{"compound": "La2Mg4PtAu", "space_group": "Amm2", "method": "r2SCAN", "bare conduction-electron plasma energy Ep [eV]": 3.25, "lowest principal unscreened plasma frequency [eV]": 2.71, "energy of the lowest plasmon mode [eV]": 11.12, "LSPR quality factor −ε′/ε″ (λ = 633 nm)": 0.32, "solar absorptivity of the opaque material [%]": 39, "luminous transmittance of a 10 nm thick film [%]": 24}
{"compound": "Ir5Zn2GeB2", "space_group": "P4/mbm", "method": "r2SCAN", "small-sphere absorption in water over the 400–700 nm range [μm²/μm³]": 12, "small-sphere absorption in water over the 700–1350 nm range [μm²/μm³]": 6.2}
{"compound": "AcMo3(BO3)4", "space_group": "R32", "method": "r²SCAN+U", "absolute value of the spin moment μS at the Mo site (SOC included) [Bohr magnetons]": 1.74}
{"compound": "BaY2Mo4O16", "space_group": "C2/c", "method": "r²SCAN shifted to the HSE06 gap", "long-wavelength index of refraction": 2.08, "high-frequency dielectric constant": 4.31, "n(589 nm)": 2.13, "long-wavelength birefringence": 0.023, "double refraction for 589 nm light": 0.025, "Abbe number Vd": 28}